Computed values

hydroxylated monoclinic HfO₂(1̄11) surface (2.3 terminal OH/nm², 2.3 bridging OH/nm²), surface O atom (bonded to Hf, and to Sn of the adsorbate; accepting an H bond from O; level with the adsorbate-free surface's top heavy atom) beside the adsorbed product of the step O-H* + Sn(NMe2)4 → O-Sn(NMe2)3* + HNMe2, surface concentration Γ = 0.76 nm⁻² by r2SCAN+rVV10 (remark: the product may have lower forms) => bond distance R(O–Hf) 2.03 Å, O(surface)-Sn(adsorbate) bond distance 1.96 Å, H···A contact length of the accepted hydrogen bond (D = O) 1.81 Å